First-principles data

Al2O6W (P42/mnm), neutral aluminum vacancy defect, Al-rich conditions by r2SCAN => defect formation enthalpy ΔH_f 11.4 eV
Ba3Ir2O9Y (P63/mmc), neutral yttrium vacancy defect, Y-rich conditions by r2SCAN => defect formation enthalpy ΔH_f 9.4 eV